DFT results

formula & symmetry & system & method & remark & result \\
\hline
MgLa$_3$Y$_2$ & No. 123 & - & DFT (PBEsol) & - & cell length a 3.648 Å; unit-cell edge length c 14.39 Å; crystallographic density D$_x$ 5.367 g/cc; nearest-neighbor distance averaged over all atoms 3.484 Å \\
NbMo$_2$In$_9$ & No. 69 & - & PBEsol+DMFT & - & largest lasting magnetic moment of any d shell in the paramagnetic regime 0.732 Bohr magnetons; largest unscreened (instantaneous) d-shell local moment 1.946 Bohr magnetons; mass enhancement m*/m 1.790 \\
Na2YSbTe4 & P2/m & on the lattice of Na2LaSbTe4 & DFT (PBEsol) & - & lowest optical phonon frequency at Γ (imaginary shown as negative) 40.88 cm⁻¹ \\
MgVFe$_4$ & No. 216 & on the lattice of MgTiFe4 & PET-OMat-S (machine-learned potential) & without LO-TO splitting & highest optical phonon frequency at Γ 358 cm⁻¹ \\
Y$_2$GeBr$_2$ & No. 12 & - & rVV10 & - & volume 29 Å3/atom \\
Zn$_2$SCl$_2$ & No. 164 & - & PBEsol+D3 & without LO-TO splitting & highest optical phonon frequency at Γ 296 cm⁻¹ \\
RuAu$_5$ & No. 65 & - & DFT (PBEsol) & - & formation energy per atom 0.3 eV/atom \\
Na2ZnGeS3Te & Cm & - & DFT (PBEsol) & - & calculated E$_g$^dir 0.800 eV \\
Bi$_2$P$_2$Te$_4$IBr$_3$ & No. 8 & - & HSE06+D3(BJ) & - & CBM effective mass 0.33 m_e \\
Ta$_4$Au & No. 69 & -3% biaxial strain in the (010) plane, other dimensions held & EAM (force field) & doubtful: it relaxed to a cell whose proportions differ from the given one's by over 8% & strain energy per atom 41.90 meV per atom; mean in-plane normal stress in the tension-positive convention -13.24 GPa \\
RhCo$_2$Sn & No. 123 & - & HSEsol & - & calculated bandgap energy 0.0 eV \\
LiZn$_2$AlSe$_4$ & No. 82 & - & DFT (r2SCAN) & - & volume 23 Å3/atom \\